[AMSET without the carriers' screening of phonons (r2SCAN's bands fitted to HSE06's, with spin-orbit coupling)] CdZn4Te5 (P3m1): mobility of holes at 600 K by AMSET = 32 cm²/(V s), peak power factor with holes at 600 K by AMSET = 3.1 μW/(cm K²), Seebeck coefficient with 10¹⁹ holes per cm³ at 600 K by AMSET = 238 μV/K, peak figure of merit with holes at 600 K for an assumed lattice = 0.13, mobility of holes at 600 K by AMSET along the second-best axis = 47 cm²/(V s), rate at which polar phonons scatter holes in the pure crystal at 600 K = 96.0 per ps
[r2SCAN, of the electrons alone, at long wavelengths] rhombohedral calcium magnesium oxide (R-3m, no. 166): birefringence = 0.002, refractive index = 1.839
[r2SCAN+rVV10] orthorhombic Mg2CdZn2Se5 (Cmc21, no. 36): density = 4.57 g/cm³, energy above competing phases = 20 meV/atom, cohesive energy = 3.23 eV/atom
[r2SCAN] LaMg6Sn2 (P4/mmm): net moment = 0.00 μB per atom